{"compound": "m-hafnium(IV) oxide", "system": "(Sn_Hf–V_O) defect complex, charge +1, spin 1/2, on the O site with 3 Hf at a mean 2.08 Å, about C1 symmetry, nucleus: O with 2 Hf at 2.01 to 2.07 Å and 1 Sn at 2.17 Å, 2.17 Å from the atom with the most spin", "method": "HSE06", "remark": "this charge is never the stable one", "atomic p spin population ρ_p (PAW sphere) [electrons]": 0.091}
{"compound": "isolated neutral Ti–I atom pair", "system": "b = 0 trajectory on the lowest electronic state found, as a function of relative translational energy", "method": "scalar-relativistic r2SCAN", "remark": "not checked against measurements", "distance of closest approach at 300 eV [Å]": 0.871, "distance of closest approach at 1000 eV [Å]": 0.613, "distance of closest approach at 3000 eV [Å]": 0.4278}
{"compound": "Ca/Sn co-substituted wurtzite GaN with cation-site fractions of 12.5% Ca and 12.5% Sn", "system": "zero external stress, random alloy modelled by one Ga₃₆Ca₆Sn₆N₄₈ SQS", "method": "PBEsol", "remark": "not checked against measurements; the gap is narrow, which makes responses unsure", "electromechanical coupling factor kt² [%]": 3.5}
{"compound": "isolated neutral S–Y atom pair", "system": "energy: CM frame, scattering: classical, potential: repulsive part, state: lowest found", "method": "scalar-relativistic Hartree-Fock", "remark": "not checked against measurements", "transport cross-section σ_tr at E = 100 eV [Å²]": 4.13, "transport cross-section σ_tr at E = 300 eV [Å²]": 2.43, "transport cross-section σ_tr at E = 1000 eV [Å²]": 1.16, "transport cross-section σ_tr at E = 3000 eV [Å²]": 0.551}
{"compound": "Ru₂Al₃", "space_group": "#139", "system": "randomly placed Ru atoms on Al sites, defect-to-lattice-site ratio 3.0:100, corresponding to 5% of the aluminum positions", "method": "r2SCAN on PBEsol geometries", "remark": "run without spin, though such a defect may be magnetic", "density of states at the Fermi level [states/(eV atom)]": 0.36}
{"compound": "the aqueous cleavage of the Si-Cl bond of SiCl3-Cl by acid hydrolysis with H3O⁺", "system": "3 further explicit waters, etchant at 1 mol/L, an alternative to the lowest path found, associative path", "method": "PBE0-D3(BJ)/SMD//B3LYP-D4", "remark": "this method missed its lab check; probably too high, as the hydronium must stay beside the bond", "activation free energy at 25 °C (largest rise from the reactants or any earlier minimum) [kJ/mol]": 89.5}
{"compound": "F in place of one Pt atom in the top plane of the Pt(111) surface", "system": "F relaxes off the site", "method": "rev-vdW-DF2", "remark": "this method missed its lab check on pure metals", "F-for-Pt substitutional energy with μ(F) = E(HF, gas) − ½E(H₂, gas) and μ(Pt) = E(solid Pt) per atom [eV]": 1.50, "energy of segregation from the corresponding site 4.6 Å deep to this site (negative if favorable) [eV]": -1.46}
{"compound": "initially bare Ge(100), with buckled dimers (p(2×2)), after adsorbing 9.4 F per nm²", "system": "reaction HF(g) → F(surface) + 1/2 H2(g), 1.28 nm² cell", "method": "RPBE//r2SCAN+rVV10", "remark": "r2SCAN+rVV10 missed its lab check on metals; a rebuilt layer, which a real surface needn't reach", "mean energy change of the reaction on going from zero to this coverage [eV]": -0.44}